cubic indium(III) oxide, Cu-on-In substitution, charge +1, spin 3/2, on the In site with 6 O at a mean 2.18 Å, about C1 symmetry, nucleus: Cu with 6 O at 1.99 to 2.08 Å, part of the defect and with the most spin by r²SCAN on HSE06 geometries (remark: transition-metal guests' couplings missed their lab check; the ground state is unsure; much of the isotropic part may be the PAW potential's error; the orbital term is left out, and may be large) -> A_iso(⁶³Cu) -180 MHz
amorphous SiO2 surface with 4.1 F atoms per nm², reaction MoCl5 → MoCl4* + Cl*, 1.45 nm² cell by r²SCAN+rVV10 (remark: this method missed its lab check on barriers; one patch of a glass that a learned potential made; the slab has a lower form) -> reaction barrier from the adsorbed state 2.69 eV, ETS − E(separated reactants) 2.02 eV
underdense amorphous InGaZnO4 of density 5.53 g/cm³, O atom (bonded to 2 In, 1 Ga and 1 Zn; 3.54 Å from the defect) at an O vacancy holding one H (charge +1; as H on metal; the missing O was bonded to 2 In and 1 Zn; nearest metals In at 1.9 Å, In at 2.0 Å, In at 3.2 Å, Zn at 3.4 Å and In at 3.4 Å) by r2SCAN meta-GGA (remark: not checked against measurements; a learned potential made the glass; includes a lasting rearrangement of the glass; without the cell's charged background, about 0.2 eV higher per unit of positive charge; with the core hole its sign may differ) -> initial-state oxygen 1s core-electron binding energy minus its mean value in the film without defects 0.38 eV, ΔEB(O 1s, initial state) with respect to the same site in the defect-free cell -0.32 eV
Y-doped wurtzite Al0.67Sc0.33N with Y on 16.7% of cation sites, (0001) film at 0% biaxial strain, one quasi-random Al24Sc16Y8N48 cell by GGA-PBEsol (remark: not checked against measurements) -> clamped static relative permittivity perpendicular to the c axis 11.22, static dielectric tensor component ε33 at fixed strain 17.22
amorphous Si3N4 film surface with NH2 and NH site densities of 4.3 and 4.3 nm⁻², respectively, reaction N-H* + HfCl4 → N-HfCl3* + HCl at a full inhibitor layer of acetic acid (bound by AcOH + NH2* → C2H3O2* + NH3; 4.3 per nm²), less one molecule per cell,, 1.16 nm² cell, gas at 10 Pa by transition-state theory on optB88-vdW//r²SCAN+rVV10 (remark: not checked against measurements; its edge-sharing tetrahedra may be unusually reactive; one patch of a glass that a learned potential made; the slab has a lower form; with estimated vibrations) -> Arrhenius activation energy at 250 °C, relative to the adsorbed state 1.52 eV, log10(k/s⁻¹) from the adsorbed state at 250 °C -1.6, log10(k_rev/s⁻¹) at 250 °C 12.3, lg of the reactive collision probability at the surface at 250 °C -0.1
pristine Co(0001), surface Co atom (bonded to H and 9 Co, and to 2 B of the adsorbate; level with the adsorbate-free surface's top heavy atom) beside reacted B2H6 (split into B2H5 (on Co) and H (on Co)), coverage 1.19 per nm² by r²SCAN ΔSCF on r²SCAN+rVV10 geometries (remark: its lab check passed, but had no case like this; its calibration, in a metal, may not carry over; other products may be lower; about the mean of a spin-split line) -> Co 2p3/2 XPS peak position on a Fermi-referenced binding-energy scale calibrated with one measured line 778.54 eV
In-Ga-O in the amorphous phase (In:Ga at. ratio 1:2), Ga atom (bonded to 4 O at 1.79 to 1.91 Å), defect-free, quenched sample 2 by HSE06 on r²SCAN geometries (remark: such values missed their lab check; a learned potential made the glass; the sign means little, as η is near 1) -> ⁷¹Ga quadrupole coupling constant (C_Q) -19.1 MHz
gas-phase dissociation SiMeI3⁻ → SiI3⁻ + CH3 by ωB97M-V//ωB97X-D3(BJ) (remark: not checked against measurements) -> dissociation energy (T = 0 K) 1.65 eV
surface decomposition of RuH(PF3)4* to Ru(PF3)4* + H* on the Al termination of RuAl(100) by optB88-vdW//rev-vdW-DF2 (remark: this method puts whole depositions too far uphill) -> reaction energy for separately adsorbed reactants and products -0.64 eV
gallium(III) nitride (P6_3mc), Te_N at the (0001) I1 stacking fault, charge +1 by PBEsol on r²SCAN geometries (remark: not checked against measurements) -> dopant segregation energy at the site closest to the fault plane, taken from the side of the polar fault with the lower dopant energy, negative values meaning segregation is favored 0.018 eV, dopant segregation energy at the most favorable site near the fault, taken from the side of the polar fault with the lower dopant energy, negative values meaning segregation is favored -0.035 eV
OH- and H-covered AlN(10-10), each outermost Al bearing one OH and each outermost N one H, reaction O-H* + HfCl4 → O-HfCl3* + HCl (first ligand exchange), 0.93 nm² cell by HSE06-D3(BJ)//r²SCAN+rVV10 (remark: r2SCAN+rVV10 missed its lab check on barriers; a lower path may exist; other bonds change too) -> energetic span of the reaction path, desorption included (largest rise from any state to a later one) 1.30 eV
N interstitial at the Σ5 (210)[001] symmetric tilt GB of CsCl-structured NiAl, 5.45 solute atoms per nm² by r²SCAN + Landauer transport (remark: this method missed its lab check on pure metals' clean boundaries; the solute changed the boundary's structure; may not be converged) -> change in specific resistance relative to the clean grain boundary 0.984 fΩ m², areal resistance 1.80 fΩ m², mean electron reflection probability 64.7 %, area-normalised Landauer conductance, G/A 0.3593 ×10¹⁵ S/m²
CH2C(CH2)NH2 adsorbed on Mo/N-terminated β-Mo2N(001) by rev-vdW-DF2 (remark: the program warned about an electronic state) -> total net Bader charge summed over the adsorbate atoms -0.62 e, Δφ on adsorption at 1.08 nm² per adsorbate -0.64 eV, top harmonic vibrational frequency of the adsorbed species 3425 1/cm
the gas-phase reaction H2O + cyclo[OSiH2OSiH2OSiH2] → HOSiH2OSiH2OSiH2OH, second reactant: a molecular model of a siloxane ring of three Si; surface modeled: silica by PBE0-D3(BJ)//ωB97X-D3(BJ) (remark: not checked against measurements) -> enthalpic barrier at 298 K from infinitely separated reactants along the singlet reaction path 96.8 kJ mol⁻¹
the gas-phase reaction Zr(NHEt)(NMe2)3 → Zr(NH2)(NMe2)3 + C2H4 by ωB97M(2)//PBE0-D3(BJ) (remark: not checked against measurements) -> enthalpy of activation, ΔH‡, at T = 298 K for one step 272.2 kJ mol⁻¹
(Mg, Sn)-codoped w-AlN with Mg on 8.33% and Sn on 8.33% of cation sites, stress-free, one quasi-random Al40Mg4Sn4N48 cell by r2SCAN meta-GGA (remark: the same calculation in r2SCAN+rVV10 missed its lab check) -> high-frequency dielectric constant perpendicular to the c axis 4.43, high-frequency dielectric constant parallel to the c axis 4.66
I_P in free-standing monolayer phosphorene by r²SCAN+rVV10 -> stable charge state at midgap Fermi level 0.00 e
cubic Laves phase Al2Sc by GGA-PBEsol (remark: not checked against measurements) -> AFS (sum of spin-up and spin-down) 22.1 Å⁻², vF (Fermi-surface average) 4.44 ×10⁵ m/s, N(EF) 0.624 states/(eV atom)
gas-phase oxidative addition Ru(C2H5)Cp(CO) + SiH4 → RuH(C2H5)(SiH3)Cp(CO) by ωB97X-D3(BJ) (remark: the bond is only partly broken in the product) -> Hirshfeld charge of the ruthenium atom in the product 0.31 e
Ti2AlN (P6_3/mmc), Ru_i diffusion by RPBE on r²SCAN geometries (remark: not checked against measurements) -> Em in the (001) plane 0.37 eV, upper bound on the 3D migration barrier 6.84 eV, solution energy at the highest saddle point, relative to bulk Ru 1.91 eV
freestanding HfO2 membrane with (110) faces and 6 cation layers, derived from the tetragonal P42/nmc polymorph, indexed on a 3.6 × 3.6 × 5.2 Å cell, with 2 × (O replaced by 2 F) on each face per 26 Å² cell by PBEsol on r²SCAN+rVV10 geometries (remark: not checked against measurements; it may have no barrier to the lower form; the bare film was held to its symmetry; only metastable) -> ΔE per O → 2 F exchange vs. the bare slab (HF in, H2O out, negative if favorable) -2.617 eV
amorphous Ga2O3, Ga atom (bonded to 5 O; 3.24 Å from the defect) at interstitial H (charge -1; as H on metal; nearest metals Ga at 1.6 Å, Ga at 1.7 Å, Ga at 2.5 Å, Ga at 2.6 Å and Ga at 3.2 Å) by HSE06 on r²SCAN geometries (remark: such values missed their lab check; a learned potential made the glass; usually not the lowest form at this charge) -> ⁷¹Ga quadrupole coupling constant (C_Q) -9.9 MHz
zinc blende AlN co-doped with 8.33% Mg and 8.33% Zr on the cation sites, stress-free, one quasi-random Al40Mg4Zr4N48 cell by r²SCAN+rVV10 (remark: not checked against measurements) -> unit-cell parameter a 4.443 Å
conversion of H2O and SiH2(OH)(SbH2) to SiH2(OH)2 and SbH3 in an aqueous medium, undissociated molecules at 1 mol/L in pure water, no explicit solvent by ωB97M-V/C-PCM//B3LYP-D4 (remark: checked against only a few measurements) -> change in Gibbs energy on reaction at 25 °C -90.2 kJ mol⁻¹
In-Ga-O in the amorphous phase (In:Ga at. ratio 3:1), O atom (bonded to 3 In; 3.58 Å from the defect) at an O vacancy holding one H (charge -1; as H on metal; the missing O was bonded to 3 In and 1 Ga; nearest metals Ga at 1.6 Å, In at 2.3 Å, In at 2.6 Å, In at 3.0 Å and In at 3.6 Å) by HSE06 on r²SCAN geometries (remark: such values missed their lab check; a learned potential made the glass; it may ionize in a larger cell; metals trap two of the electrons, and in HSE06 such forms are almost never as stable as charge +1; the sign means little, as η is near 1) -> ¹⁷O C_Q 4.50 MHz
diamond-cubic germanium, Si at a substitutional site, neutral by HSE06 (partly with r²SCAN force constants) + T-matrix (remark: not checked against measurements) -> phonon-scattering resonance frequency f_res 3.7 THz
hexagonal boron nitride, defect pair of a vacant N site and H in an interstitial position, at the measured lattice, charge -1, spin 1/2, about Cs symmetry, nucleus: N with 3 B at 1.44 to 1.45 Å, 3.28 Å from the atom with the most spin, mean of 2 alike by HSE06 hybrid DFT -> isotropic ¹⁴N hfcc 2.24 MHz, nitrogen-14 anisotropic hyperfine parameter (A∥ − a)/2 0.40 MHz, ¹⁴N quadrupole coupling constant e²qQ/h -0.17 MHz, electric field gradient asymmetry parameter 0.04, ∫(ρ↑ − ρ↓) dV over the atom's Voronoi cell 0.011 electrons, integrated s spin density inside the atomic PAW sphere 0.001 electrons
aqueous equilibrium [WO3(OH)]⁻ + C6H6O2 ⇌ [WO2(C6H4O2)(OH)(H2O)]⁻, ligand, in any protonation state: catecholate by ωB97M-V/SMD//B3LYP-D4 with 12 explicit outer waters (remark: not checked against measurements, and ωB97M-V/SMD's mean absolute error on binding constants is 1.8 log units) -> decadic logarithm of Keq at 25 °C 7.3, ΔG° of reaction at 25 °C -41.5 kJ mol⁻¹
side-chain bond scission in cyclo[C(C(CH2)(CH3))CHCHC(CH3)(O)CHCH]* to form cyclo[C(C(CH)(CH3))CHCHC(CH3)(O)CHCH]* and H* on Ru(10-11) by r²SCAN+rVV10//rev-vdW-DF2 (remark: the same calculation in rev-vdW-DF2 missed its lab check) -> ETS − EIS, with the adsorbed reactant as initial state 0.58 eV
amorphous Si36O75H6 cell representing SiO2 with one OH per six silicon atoms, reaction Si-OH + HCl → Si-Cl + H2O of one molecule with one Si-OH bond, mean over 3 typical bonds by PBE0-D3(BJ) on r²SCAN+rVV10 geometries (remark: barely checked against measurements; the glass is a bond-switching model; probably about 0.2 eV too low, to judge by coupled cluster on molecules) -> relative TS energy ΔETS (w.r.t. the gas-phase reactant and guest-free glass) 0.98 eV, ETS − E(lowest state of the molecule beside the bond) 1.30 eV
Mo(110)-(2×1) with 0.5 ML of O in threefold hollow sites, surface Mo atom (bonded to O and 10 Mo, and to O of the adsorbate; 1.1 Å below the adsorbate-free surface's top heavy atom) beside reacted CF3COOH (split into C2F3O2 (on Mo) and H (on Mo)), coverage 0.89 per nm² by r²SCAN on r²SCAN+rVV10 geometries (remark: other products may be lower) -> ground-state Bader charge of Mo 0.60 e, Bader charge of Mo with the core hole (hole charge included) 0.15 e
bare Pt(111), reaction RuCp2 → C10H9Ru* + H* (dissociative adsorption), 1.07 nm² cell by r²SCAN+rVV10 (remark: not checked against measurements; its electronic state is in doubt) -> adsorption energy prior to reaction, negative for binding -1.06 eV, product energy referenced to the separated reactants -1.46 eV, best-site reaction energy, separated reactants to product (best of the sites found) -1.77 eV